DFT results

Compound	System	Method	Remark	Result
water-induced Zr–O bond scission in aqueous Zr(OH)₃-OZr(OH)₃ (a molecular model of ZrO₂)	no further explicit waters, etchant at 1 mol/L, hydrolysis	PBE0-D3(BJ)/SMD//B3LYP-D4	this method missed its lab check; includes the metal's uptake of water; the metal may hold too few waters; forms with a further bridge, which can be much lower, were left out	Gibbs energy of the reactant complex relative to the separated reactants (25 °C) -11.6 kJ/mol; Gibbs energy of the transition state relative to the separated reactants (Zr-O breaks, 25 °C) 41.3 kJ/mol; Gibbs energy of the product complex relative to the separated reactants (25 °C) 28.0 kJ/mol
wet-etch reaction in which aqueous HF cleaves the P-O bond of PO(OH)₂-OSi(OH)₃ (a molecular model of phosphosilicate glass)	3 further explicit waters, etchant at 1 mol/L, associative path	LC-ωPBE-D3(BJ)/SMD//B3LYP-D4	this method missed its lab check	Gibbs energy of the reactant complex relative to the separated reactants (25 °C) -15.4 kJ/mol
aqueous Si-N scission of Si(NH₂)₂(OH)-N(SiH₃)₂ (SiN cluster model) by 2 HF	3 further explicit waters, etchant at 1 mol/L, its parts already together, associative path	ωB97M-V/C-PCM//B3LYP-D4	this method missed its lab check	Gibbs energy of the reactant complex relative to the separated reactants (25 °C) -1.7 kJ/mol; Gibbs energy of the first transition state relative to the separated reactants (Si-F forms and H transfer, 25 °C) 16.9 kJ/mol; Gibbs energy of the first intermediate relative to the separated reactants (adduct, 25 °C) -27.2 kJ/mol; Gibbs energy of the second transition state relative to the separated reactants (2 H transfers, 25 °C) -9.8 kJ/mol; Gibbs energy of the second intermediate relative to the separated reactants (adduct, 25 °C) -59.7 kJ/mol; Gibbs energy of the third transition state relative to the separated reactants (Si-F forms, 25 °C) -37.1 kJ/mol
HF-induced Si–O bond scission in Si(CH₃)(OH)₂–OSiH₃ (low-k OSG cluster model) in water	4 further explicit waters, etchant at 1 mol/L, associative path	ωB97M-V/C-PCM//B3LYP-D4	this method missed its lab check	Gibbs energy of the reactant complex relative to the separated reactants (25 °C) 21.2 kJ/mol; Gibbs energy of the first transition state relative to the separated reactants (Si-F forms, 25 °C) 70.9 kJ/mol; Gibbs energy of the first intermediate relative to the separated reactants (adduct, 25 °C) 65.7 kJ/mol; Gibbs energy of the second intermediate relative to the separated reactants (adduct, 25 °C) 49.9 kJ/mol; Gibbs energy of the product complex relative to the separated reactants (25 °C) 13.8 kJ/mol
Si–C bond oxidation by H₂O₂ in aqueous solution for the Si(OSiH₃)₂(OH)-CH₃ cluster model of low-k organosilicate glass	3 further explicit waters, etchant at 1 mol/L, multistep oxidation	r²SCAN-D4/SMD//B3LYP-D4	this method missed its lab check	Gibbs energy of the reactant complex relative to the separated reactants (25 °C) 21.1 kJ/mol; Gibbs energy of the intermediate relative to the separated reactants (adduct, 25 °C) 92.0 kJ/mol; Gibbs energy of the second transition state relative to the separated reactants (C-O forms, Si-C breaks, O-O breaks and H transfer, 25 °C) 123.7 kJ/mol; Gibbs energy of the product complex relative to the separated reactants (25 °C) -307.5 kJ/mol
wet-etch reaction in which aqueous H₃PO₄ cleaves the Si-O bond of SiF₃-OPO(OH)₂ (a molecular model of phosphosilicate glass)	3 further explicit waters, etchant at 1 mol/L, associative path	LC-ωPBE-D3(BJ)/SMD//B3LYP-D4	this method missed its lab check	Gibbs energy of the reactant complex relative to the separated reactants (25 °C) -5.6 kJ/mol; Gibbs energy of the first transition state relative to the separated reactants (Si-O forms, 25 °C) 1.7 kJ/mol; Gibbs energy of the intermediate relative to the separated reactants (adduct, 25 °C) -31.5 kJ/mol; Gibbs energy of the second transition state relative to the separated reactants (Si-O breaks and 2 H transfers, 25 °C) 2.7 kJ/mol; Gibbs energy of the product complex relative to the separated reactants (25 °C) -26.3 kJ/mol
aqueous oxidation of the Si-Si bond of SiH(OSiH3)2-SiH3 (a cluster model of silicon's native oxide) by H2O2 with F⁻	3 further explicit waters, etchant at 1 mol/L, its parts already together, multistep oxidation	ωB97M-V/SMD//B3LYP-D4	this method missed its lab check	Gibbs energy of the reactant complex relative to the separated reactants (25 °C) 32.4 kJ/mol; Gibbs energy of the first transition state relative to the separated reactants (Si-O forms and H transfer, 25 °C) 44.4 kJ/mol; Gibbs energy of the intermediate relative to the separated reactants (adduct, 25 °C) 36.5 kJ/mol; Gibbs energy of the second transition state relative to the separated reactants (Si-O forms, Si-Si breaks and O-O breaks, 25 °C) 73.4 kJ/mol; Gibbs energy of the product complex relative to the separated reactants (25 °C) -515.4 kJ/mol
aqueous cleavage of the Si-H bond of Si-H at a corner of a ten-atom cage cut from silicon and capped with H, as on a (111) face (a cluster model of silicon) by OH⁻ with N(CH3)4⁺	3 further explicit waters, etchant at 1 mol/L, its parts already together, associative path	LC-ωPBE-D3(BJ)/SMD//B3LYP-D4	this method missed its lab check	Gibbs energy of the reactant complex relative to the separated reactants (25 °C) 21.4 kJ/mol; Gibbs energy of the first transition state relative to the separated reactants (Si-O forms, 25 °C) 58.2 kJ/mol; Gibbs energy of the first intermediate relative to the separated reactants (adduct, 25 °C) 35.6 kJ/mol; Gibbs energy of the second transition state relative to the separated reactants (Si-H breaks, 25 °C) 76.9 kJ/mol; Gibbs energy of the second intermediate relative to the separated reactants (with the bond broken and a new group on the center, 25 °C) 57.6 kJ/mol; Gibbs energy of the product complex relative to the separated reactants (25 °C) -60.5 kJ/mol